Calculated properties

According to PBE0@PBE, a 2D slab of PtSnSe2S2 has a calculated energy gap of 2.16 eV.
At the HSE06@PBE level, the (10-10) surface of B4 MgSe (film thickness 14.6 Å) shows a VBM depth below vacuum of 6.87 eV.
According to PBEsol, the (110) surface of NiPtFe2 in Pmmm, #47 (film thickness 6.3 Å) has a γ_surf of 2.23 J m-2.
When Li2SO4 (P21/c) is measured, the formation enthalpy is -1436.4 kJ/mol (298.15 K, solution calorimetry). At the r²SCAN level, monoclinic Li2SO4 shows a heat of formation of -2.05 eV/atom.
According to PBE, ZnSiN2 in R3m has a single-crystal elastic constant C13 of 80.73 GPa, a single-crystal elastic constant C33 of 340.5 GPa and a single-crystal elastic constant C44 of 75.60 GPa.
At the PBE level, P substituting for O (next to 1 Cd, 1 Mg and 4 Zn) in Mg2CdZnO4 in P4mm (1 in 16) (remark: doubtful) shows a calculated maximum bandgap in the neighbourhood of the Fermi energy of 0.328 eV.
At the r²SCAN level, the neutral niobium vacancy (V_Nb) (site 1 of 2) in Nb3TaN4 in Imm2, #44 (supercell size: 32 atoms, reference: pure elements) shows a defect formation enthalpy ΔHf of 2.41 eV.
At the PBE+D3(BJ) level, a 2D slab of MoZrS4 in Pmma, #51 (1 layer thick) shows an average distance from each atom to its closest neighbor of 2.450 Å, a height difference Δz between the highest and lowest atoms of 3.206 Å, a unit cell dimension a of 3.315 Å and a lattice constant b of 5.863 Å.
According to PBE, Al5PAs4 in Imm2 (remark: without LO-TO splitting) has a top zone-centre optical mode of 411 cm-1.
According to PBE, Ga3SbS4 in I4/mmm, #139 (remark: doubtful) has a DOS within ~0.2 eV of EF of 0.478 states/eV per atom.
According to WC, a neutral As-on-In antisite (site 2 of 2) in In4GaAs5 in Cm (30-atom cell) has a net spin magnetisation per cell of 0.003 μ_B and a maximum site-projected spin moment of 0.001 μ_B.
According to PBEsol, SnIn4GeSi2O14 in Cm, #8 has an average electron effective mass of 0.28 m_e.
According to PET-OMat-S (machine-learned potential), a silicon dopant on an arsenic site (Si_As) (next to 3 Al and 1 Ga) in AlGa2As2Sb in P3m1, #156 (1 out of 8) has an energy of substitution of 1.28 eV.
At the PBEsol level, an antimony dopant on a tin site (Sb_Sn) in 2H-SnS2 (1 out of 9) (remark: doubtful: it includes the strain energy of another functional's geometry) shows an energy of substitution of 1.04 eV.
According to PET-OMAD-S (machine-learned potential), Ca2Si in Fm-3m, #225 has a volume per atom of 29.6 Å³ per atom.
At the PBE+D3(BJ) level, the neutral molybdenum vacancy (V_Mo) in MoWS2Se2 in P-6m2, #187 (supercell size: 24 atoms, reference: pure elements) shows a defect formation enthalpy ΔHf of 6.81 eV.